Within r2SCAN, 2H-InAgO$_{2}$ is found to have an electron effective mass of 0.32 m_e.
ilmenite-type MgGeO3 (space group R-3) was studied in HSE06, where its electron effective mass equals 0.35 m_e.